Computed values

With r²SCAN, we obtain for Mn2ReAl5 (Amm2) (remark: doubtful: it includes the strain energy of another functional's geometry) a formation energy from the elements of -0.2 eV/atom. Calculations on LiCaBN2 (I-4m2) with HSE06 yield an elastic constant C33 of 102.1 GPa, an elastic constant C44 of 6.89 GPa, a νH of 0.399, a speed of sound (longitudinal, polycrystalline) of 6.872 km/s, a S-wave velocity of the polycrystalline material of 2.812 km/s and a θD from elastic constants of 375.1 K. Calculations on AgZn5 (Cmmm) with r²SCAN yield an atomic volume of 15 Å3/atom. Calculations on Pt6Cu8SnPb (P-1) ((001) in-plane biaxial strain of -1%) with PBEsol yield a mean density of states in a window of roughly ±0.4 eV centred on EF of 0.347 states/eV per atom, an elastic strain energy of 2.071 meV per atom and a mean in-plane stress σ∥ (positive = tensile) of -2.391 GPa.